Within PBEsol + Landauer transport, Mn substituting for Sc at the Σ11 (113)[1-10] symmetric tilt grain boundary in L12 Al3Sc (0.9 solute atoms per nm²) (remark: the same calculation in r2SCAN missed its lab check on pure metals' clean boundaries; what a magnetic solute adds depends strongly on the functional; may not be converged) is found to have a spin-up specific resistance of 3.43 fΩ m² and a specific resistance for spin-down electrons of 3.44 fΩ m².
Within PBEsol + Landauer transport, Mn in fcc Ir (at the Σ3 (112)[11̄0] STGB) (occupying Ir lattice sites, 2.76 solutes per nm²) (remark: the same calculation in r2SCAN missed its lab check on pure metals' clean boundaries; what a magnetic solute adds depends strongly on the functional; may not be converged) is found to have a spin-up specific resistance of 1.22 fΩ m² and a specific resistance for spin-down electrons of 1.38 fΩ m².